Computed values

DFT (r2SCAN) predicts that LaMg5Pt2 (Immm) has an energy of formation of -0.67 eV/atom.
r²SCAN+rVV10 gives Cs2CoTiS4 (Fddd) an electron density of states mass of 14 m_e, an effective density of conduction states at 300 K of 1.3e+21 per cm³, a distance to the next conduction band of its spin of 0.00 eV, a hole mass of 40 m_e, a hole density of states mass of 15 m_e and an effective density of valence states at 300 K of 1.5e+21 per cm³.
DFT (r2SCAN) gives HfMoGe (Pnma) a field gradient Vzz (Hf) of 8.32 ×10²¹ V/m², a field gradient's asymmetry (Hf) of 0.41, a quadrupole coupling size (Hf) of 678 MHz, a highest NQR line (Hf) of 143 MHz, a field gradient Vzz (Mo) of -6.63 ×10²¹ V/m² and a field gradient's asymmetry (Mo) of 0.63.
DFT (r2SCAN) gives CaYGa2 (P4/mmm) a unscreened plasma energy of free electrons of 5.00 eV, a least unscreened plasma energy over polarisations of 4.81 eV, a lowest plasmon of 11.59 eV, a sunlight absorbed by an opaque piece of 40 %, a daylight through a 10 nm film of 16 % and a width of hyperbolic range of 0.00 eV.
DFT (r2SCAN) gives MgIr2Al (Fm-3m) a unscreened plasma energy of free electrons of 7.33 eV, a lowest plasmon of 19.79 eV, a sunlight absorbed by an opaque piece of 36 %, a daylight through a 10 nm film of 33 % and a mean interband ε2 from 800 to 2500 nm of 5.1.
DFT (r2SCAN) gives D019 MoRh3 (P63/mmc) an elastic constant (C11) of 492 GPa, an elastic constant (C12) of 187 GPa, an elastic constant (C13) of 195 GPa, an elastic constant (C33) of 540 GPa and an elastic constant (C44) of 123 GPa.
DFT (r2SCAN) predicts that K2Pt(PO4)2 (P-3) has an electrons per atom (filled shells, O 2p) of 5.0 and a band centre from the valence band top (filled shells, O 2p) of -3.38 eV.
DFT (r2SCAN) predicts that AgCu3S3 (R-3) has a states at the Fermi level per eV per atom of its element (Ag 4d) of 0.26, a states at the Fermi level per eV per atom of its element (Cu 3d) of 0.68 and a states at the Fermi level per eV per atom of its element (S 3p) of 0.95.
DFT (r2SCAN) predicts that ZrPd5Al (P4/mmm) has a resistivity times mean free path along worst axis of 35.5 ×10⁻¹⁶ Ω m².
r²SCAN+rVV10 gives Cs4PmAc3S8 (R-3m) a hole mass (in the ab plane) of 1.8 m_e and a hole mass (along c) of 2.4 m_e.
r²SCAN+rVV10 gives CsPaH2Cl8 (P-1) an energy of formation of -1.75 eV/atom.
DFT (r2SCAN) gives TiAgAuIn (I-4m2) a sizes of spin moments (with spin-orbit coupling, Ti) of 0.76 μB.